Computed values

| Compound | Symmetry | System | Functional | Remark | Result |
|---|---|---|---|---|---|
| Fe | Fm-3m | (111) surface plane, film thickness 7.9 Å | GGA-PBEsol | doubtful | density of electronic states g(E) within roughly 0.2 eV on either side of the Fermi level 2.291 states/eV per atom |
| 1T-PtSe2 | P-3m1 | free-standing 2D crystal, layer count 3 | LDA | doubtful: it includes the strain energy of another functional's geometry | energy of cleavage 0.54 J/m² |
| Cd4Mg2Zn2Se3Te5 | Pm | - | GLLB-SC | - | harmonic mean of the directional hole effective masses 0.313 mₑ |
| beta-Mg2P2O7 | C2/m | neutral O monovacancy (site 2 of 3), supercell of 33 atoms | HSE06@PBE | - | calculated maximum gap around the Fermi energy 6.717 eV; calculated HOMO-LUMO energy gap ΔEHL 6.717 eV |
| MnPtSb | P42/mmc | - | SevenNet-l3i5 (machine-learned potential) | - | formation energy from the elements -0.31 eV/atom |
| ordered Sn0.25Si0.25Ge0.5 | Pm | substitutional Sb impurity at the Ge site (site 2 of 6), 1 of 12 replaced | LDA | doubtful | density of electronic states g(E) within roughly 0.4 eV on either side of the Fermi level 0.145 states/eV per atom |
| wurtzite CuI | - | neutral I self-interstitial, supercell of 36 atoms | GGA-PBEsol | - | max. displacement of host atoms 2.639 Å |
| Ni3Sn2Bi2 | C2/m | (001) surface, 5.2 Å film | GGA-PBEsol | - | specific surface energy 0.71 J/m² |
| beta-Ga2O3 | C2/m | (100) surface plane, film thickness 6.0 Å | PW91 | - | IP 7.08 eV |
| WIr3O8 | Cmmm | substitutional As impurity at the O site (site 1 of 3), 1 of 16 replaced | r2SCAN+rVV10 | doubtful: it includes the strain energy of another functional's geometry | substitution energy E_sub 3.39 eV |
| Ga2CS | R3m | (11-20) surface plane, film thickness 8.8 Å | GLLB-SC | - | calculated minimum direct band gap 1.895 eV |
| ordered Si0.5Sn0.25Ge0.25 | P31m | - | LDA | - | Γ-point frequency of the computational cell's topmost phonon branch 459.2 cm^-1; alloy formation enthalpy from the P-6m2 parent compounds SiGe and SiSn 12.61 meV atom⁻¹ |
| KRb2Au3Sb2 | R-3m | - | GGA-PBE | - | mean atomic volume 34.5 Å³/atom |
| GeSi2 | C2/m | neutral Cu interstitial defect, 36-atom cell, Ge-rich growth conditions | GGA-PBE | doubtful | E_form 1.49 eV |
| LuB2 | - | thin (11-20)-oriented layer, approximately 10 Å thick | GGA-PBEsol | - | lattice parameter a 3.649 Å; cell parameter along the b axis 5.567 Å; mean nearest-neighbour distance 2.026 Å; thickness between the outermost atoms 8.352 Å |
| ordered Ge0.75Si0.25 | P3m1 | - | SCAN | doubtful: it includes the strain energy of another functional's geometry | formation energy from the elements 0.04 eV/atom |
| ordered Si0.875Ge0.125 | Cm | - | r²SCAN | - | calculated maximum gap around the Fermi energy 0.576 eV; calculated HOMO-LUMO energy gap ΔEHL 0.576 eV |
| La4O2Se3S | Pmc21 | - | GGA-PBEsol | - | CBM effective mass 0.56 mₑ |
| MgZn2Se3 | Imm2 | (010) surface plane, film thickness 6.1 Å | GGA-PBEsol | - | IP 6.08 eV |
| ordered Hf0.5Zr0.5Al3 | I4mm | (100) surface plane, film thickness 6.0 Å | GGA-PBE | doubtful: it includes the strain energy of another functional's geometry | specific surface energy 1.73 J/m² |
| Si3H | - | neutral H monovacancy in a sheet, supercell of 32 atoms | HSE06@PBE | - | calculated maximum gap around the Fermi energy 0.995 eV; calculated HOMO-LUMO energy gap ΔEHL 0.995 eV; cell spin magnetic moment 1 μ_B; highest spin magnetic moment among all atomic sites 0.221 μ_B |
| Na2HgO2 | - | thin (110)-oriented layer, thickness ~7 Å, Cu replacing the outermost Hg atoms | PBE+D3(BJ) | - | magnetization M 0.13 μ_B/atom |
| ordered Sc0.5In0.5N | - | thin (010)-oriented layer, approximately 9 Å thick | GGA-PBEsol | - | conduction band minimum below the vacuum level 2.79 eV |
| Na3BSe3 | C2/c | - | PET-OMat-S (machine-learned potential) | - | isotropic shear modulus μ (Hill approximation) 10.70 GPa; Hill-averaged Young's modulus 26.12 GPa; Γ-point frequency of the computational cell's topmost phonon branch 672.8 cm^-1; Poisson's ratio (Voigt–Reuss–Hill average) 0.221; vL (polycrystal) 3.113 km/s; transverse sound velocity vt of the polycrystalline aggregate 1.863 km/s |